| Formula | Symmetry | Case | Functional | Remark | Result |
|---|---|---|---|---|---|
| KNb<sub>12</sub>C<sub>8</sub>Se<sub>8</sub>(0001) | P3m1 | - | the study of adsorption in HSE06 (starting from r²SCAN's structures) | on one of two sides that nearly tie | hybrid-DFT (HSE06) adsorption energy for *O 2.59 eV |
| ScTa<sub>4</sub>C<sub>4</sub>(001) | I4/m | - | the study of adsorption in HSE06 (starting from r²SCAN's structures) | - | hybrid-DFT (HSE06) adsorption energy for *O -1.82 eV |
| Sc<sub>2</sub>HfC<sub>3</sub>(112) | Immm | - | the study of adsorption in HSE06 (starting from r²SCAN's structures) | - | hybrid-DFT (HSE06) adsorption energy for *O -2.76 eV |
| Ga<sub>2</sub>SbAs(100) | Pna2<sub>1</sub> | - | the study of adsorption in HSE06 (starting from r²SCAN+rVV10's structures) | - | hybrid-DFT (HSE06) adsorption energy for *O 1.19 eV; hybrid-DFT (HSE06) adsorption energy for *S -0.04 eV; HSE06 adsorption energy of O relative to that of S 1.23 eV |
| Ta<sub>3</sub>V<sub>6</sub>Hg<sub>2</sub>B<sub>16</sub>(0001) | R-3m | - | the study of adsorption in HSE06 (starting from r²SCAN's structures) | - | hybrid-DFT (HSE06) adsorption energy for *O 2.54 eV |
| ZnAl<sub>4</sub>(11-20) | R-3m | - | the study of adsorption in HSE06 (starting from r²SCAN's structures) | - | hybrid-DFT (HSE06) adsorption energy for *O -1.36 eV |
| YPbSnGe | Cmcm | (010) surface | the study of adsorption in HSE06 (starting from r²SCAN's structures) | - | hybrid-DFT (HSE06) adsorption energy for *O 1.47 eV; ΔE<sub>ads</sub>(N<sub>2</sub>) at the HSE06 level 0.00 eV; difference in adsorption energy (O minus N<sub>2</sub>) at the HSE06 level 1.47 eV |